DFT (r2SCAN) predicts that tetragonal ScAlGe2 (P4/mmm) has a colour CIELAB (L*) of 86, a colour CIELAB (a*) of 1, a colour CIELAB (b*) of 3 and a colour CIELAB (C*) of 3.

hybrid DFT (HSE06) gives monoclinic Ba3IrCl2 (C2/m) a computed band gap of 0.00 eV.

r²SCAN+U predicts that Ag2MgMnO4 (P2/m) has an elastic constant (C44) of 13.8 GPa, an elastic constant (C55) of 15.2 GPa, an elastic constant (C66) of 79.1 GPa, an elastic constant (C15) of 0.1 GPa, an elastic constant (C25) of -1.4 GPa and an elastic constant (C35) of -4.8 GPa.

DFT (r2SCAN) gives YbCu2Si2 (I4/mmm) a reflectance (450 nm) of 40 %, a reflectance (550 nm) of 41 %, a reflectance (633 nm) of 44 % and a reflectance (650 nm) of 46 %.

DFT (r2SCAN) gives Ni2Pt2Zn3 (C2/m) an interband ε2 (3 eV) of 9.0 and an interband ε2 (5 eV) of 7.7.

DFT (r2SCAN) predicts that orthorhombic CaAu2Sb (Pmmm) has an elastic constant (C11) of 61.6 GPa, an elastic constant (C12) of 33.6 GPa, an elastic constant (C13) of 27.8 GPa, an elastic constant (C22) of 157 GPa, an elastic constant (C23) of 89.0 GPa and an elastic constant (C33) of 147 GPa.

DFT (r2SCAN) predicts that cubic V6CrGa (Pm-3) has a log moment slope with log volume of 5.59 and a hydrostatic bulk modulus of 170 GPa.

DFT (r2SCAN) predicts that Y2Zn3 (Cmcm) has a shear modulus of 38.5 GPa, a Young's modulus of 97.3 GPa, a Poisson ratio of 0.26, a density of 5.80 g/cm³, a hydrostatic bulk modulus of 67.1 GPa and a universal anisotropy index of 0.48.